r2SCAN-D4//ωB97X-D3(BJ) predicts that the reaction Nb(CF3)Cl4(g) + e⁻ → Nb(CF3)Cl3(g) + Cl⁻(g) (remark: not checked against measurements) has a thermodynamic threshold energy at 0 K of -0.24 eV.

PBE0-D3(BJ)//ωB97X-D3(BJ) predicts that the gas-phase dissociative ionization e⁻ + Al(OH)(Me-amd)2 → Al(Me-amd)2 + OH⁺ + 2 e⁻ (Me-amd: N,N'-dimethylacetamidinato) (remark: not checked against measurements) has a thermodynamic threshold energy at 0 K of 18.37 eV.

r2SCAN-D4//ωB97X-D3(BJ) gives the gas-phase dissociative ionization e⁻ + CoH(iPr-amd) → Co(iPr-amd)⁺ + H + 2 e⁻ (iPr-amd: N,N'-diisopropylacetamidinato) (remark: not checked against measurements) a thermodynamic threshold energy at 0 K of 8.76 eV.

r2SCAN-D4//ωB97X-D3(BJ) predicts that the gas-phase dissociative ionization e⁻ + BMe2(tBu) → BMe(tBu) + CH3⁺ + 2 e⁻ (remark: not checked against measurements) has a thermodynamic threshold energy at 0 K of 14.21 eV.